compound	system	method	remark	result
SiICH3(ads) → SiCH3(ads) + I(ads) on C54-TiSi2(131) (Si/Ti termination, a < b < c)	-	harmonic transition-state theory on optB88-vdW//rev-vdW-DF2	the same calculation in rev-vdW-DF2 missed its lab check on barriers	200 °C forward rate constant, log10(k/s⁻¹) 11.3; 300 °C forward rate constant, log10(k/s⁻¹) 11.5; 400 °C forward rate constant, log10(k/s⁻¹) 11.6; log10 of the backward rate constant in site⁻¹ s⁻¹ at 300 °C and unit coverages 3.5
reaction Co(acac)2* → Co(acac)* + acac* on Si-terminated CoSi2(111) precovered with 5.4 Cl per nm²	1.49 nm² cell, acac: acetylacetonate	harmonic transition-state theory on optB88-vdW//rev-vdW-DF2	the same calculation in rev-vdW-DF2 missed its lab check on clean surfaces' barriers; a lower path may have been missed; DFT didn't follow the whole path; may be too fast, as any rise to the separated fragments isn't counted	200 °C forward rate constant, log10(k/s⁻¹) 10.9; 300 °C forward rate constant, log10(k/s⁻¹) 11.3; 400 °C forward rate constant, log10(k/s⁻¹) 11.7; log₁₀ of the reaction probability per gas-surface collision at 300 °C, without blocking by the layer 0.0
CO2(ads) → CO(ads) + O(ads) on Al-terminated RuAl(100) at a CO precoverage of 11.2 nm⁻²	supercell area of 1.07 nm²	harmonic transition-state theory on r2SCAN+rVV10//rev-vdW-DF2	the same calculation in rev-vdW-DF2 missed its lab check on clean surfaces' barriers; an adsorbed state may be short-lived; the layer rearranges into a higher form than its reference, and a lower one may exist	200 °C forward rate constant, log10(k/s⁻¹) 4.0; 300 °C forward rate constant, log10(k/s⁻¹) 5.2; 400 °C forward rate constant, log10(k/s⁻¹) 6.0
elementary step Ti(CH3)Cl2* → TiCl2* + CH3* on Ti5Si3(0001) with mixed Si/Ti termination	-	harmonic transition-state theory on optB88-vdW//rev-vdW-DF2	the same calculation in rev-vdW-DF2 missed its lab check on barriers; the program warned about an electronic state	200 °C forward rate constant, log10(k/s⁻¹) 5.6; 300 °C forward rate constant, log10(k/s⁻¹) 6.8; 400 °C forward rate constant, log10(k/s⁻¹) 7.6; log10 of the backward rate constant in site⁻¹ s⁻¹ at 300 °C and unit coverages 2.6
MoF5_ads + H_ads → MoF4_ads + HF_ads on the Si-terminated tetragonal MoSi2(112) surface pre-covered by 7.3 hydrogen atoms per square nanometre	supercell area of 1.24 nm²	harmonic transition-state theory on rev-vdW-DF2	this method missed its lab check on clean surfaces' barriers; the surface itself rearranges; the layer rearranges into a higher form than its reference, and a lower one may exist; the path may rise further; only an estimate, as no saddle converged; may be too fast, as any rise to the separated fragments isn't counted; further bonds break past the saddle	log10(kf/s⁻¹) at 200 °C, per site at unit coverages -5.5; log10(kf/s⁻¹) at 300 °C, per site at unit coverages -2.2; log10(kf/s⁻¹) at 400 °C, per site at unit coverages 0.2
the reaction TiCpCl3* → Ti(cyclo[CCHCHCHCH])Cl3* + H* on Al-terminated γ-TiAl(110) precovered with 17.5 Al per nm²	1.37 nm² cell	harmonic transition-state theory on RPBE//rev-vdW-DF2	an adsorbed state may be short-lived; the barrier may be too low, as DFT didn't follow the whole path; the saddle is mainly another motion than the bond's breaking; may be too fast, as any rise to the separated fragments isn't counted	200 °C forward rate constant, log10(k/s⁻¹) 0.1; 300 °C forward rate constant, log10(k/s⁻¹) 2.2; 400 °C forward rate constant, log10(k/s⁻¹) 3.7
Al(CH3)3(a) → Al(CH3)2(a) + CH3(a) on chlorine-precovered molybdenum (321) at 7.2 Cl nm⁻²	supercell area of 1.11 nm²	harmonic transition-state theory on optB88-vdW//rev-vdW-DF2	the same calculation in rev-vdW-DF2 missed its lab check on clean surfaces' barriers; an adsorbed state may be short-lived; the layer rearranges into a higher form than its reference, and a lower one may exist; may be too fast, as any rise to the separated fragments isn't counted	200 °C forward rate constant, log10(k/s⁻¹) 13.0; 300 °C forward rate constant, log10(k/s⁻¹) 13.1; 400 °C forward rate constant, log10(k/s⁻¹) 13.1
SiH(CH3)3(a) → Si(CH3)3(a) + H(a) on the Ru(0001) surface with a preadsorbed chlorine density of 5.9 atoms/nm²	supercell area of 1.02 nm²	harmonic transition-state theory on RPBE//rev-vdW-DF2	may be too fast, as any rise to the separated fragments isn't counted; the reactant is unbound in this method, so this means little	200 °C forward rate constant, log10(k/s⁻¹) 4.8; 300 °C forward rate constant, log10(k/s⁻¹) 6.0; 400 °C forward rate constant, log10(k/s⁻¹) 6.9
NiHCl(a) + H(a) → NiCl(a) + H2(a) on NiAl(100) (Al-terminated)	-	harmonic transition-state theory on r2SCAN+rVV10//rev-vdW-DF2	the same calculation in rev-vdW-DF2 missed its lab check on barriers; no saddle was found on the path	log10(kf/s⁻¹) at 200 °C, per site at unit coverages 0.5; log10(kf/s⁻¹) at 300 °C, per site at unit coverages 3.5; log10(kf/s⁻¹) at 400 °C, per site at unit coverages 5.5; log10 of the backward rate constant in site⁻¹ s⁻¹ at 300 °C and unit coverages 12.2
dissociation of adsorbed CO2 into CO* and O* on the Ni/Si-terminated (111) surface of NiSi at a CO precoverage of 8.6 nm⁻²	supercell area of 1.16 nm²	harmonic transition-state theory on optB88-vdW//rev-vdW-DF2	the same calculation in rev-vdW-DF2 missed its lab check on clean surfaces' barriers; the layer rearranges into a higher form than its reference, and a lower one may exist	200 °C forward rate constant, log10(k/s⁻¹) 9.6; 300 °C forward rate constant, log10(k/s⁻¹) 10.2; 400 °C forward rate constant, log10(k/s⁻¹) 10.6
Al(CH3)3(a) + WO2Cl2(a) → Al(CH3)3Cl(a) + WO2Cl(a) on a W(110) surface	-	harmonic transition-state theory on RPBE//rev-vdW-DF2	a pose with a barely broken bond is lower; close to its periodic image, so may depend on the cell's size; only an estimate, as no saddle converged; further bonds break past the saddle	log10(kf/s⁻¹) at 200 °C, per site at unit coverages -6.9; log10(kf/s⁻¹) at 300 °C, per site at unit coverages -3.4; log10(kf/s⁻¹) at 400 °C, per site at unit coverages -0.9
the reaction Rh(C2H4)2(acac)* + O* → Rh(CH3C(O)CHC(CH2)O)(C2H4)2* + OH* on Rh(100)	acac: acetylacetonate	harmonic transition-state theory on r2SCAN+rVV10//rev-vdW-DF2	the same calculation in rev-vdW-DF2 missed its lab check on barriers	log10(kf/s⁻¹) at 200 °C, per site at unit coverages 3.2; log10(kf/s⁻¹) at 300 °C, per site at unit coverages 4.8; log10(kf/s⁻¹) at 400 °C, per site at unit coverages 5.9; log10 of the backward rate constant in site⁻¹ s⁻¹ at 300 °C and unit coverages -1.4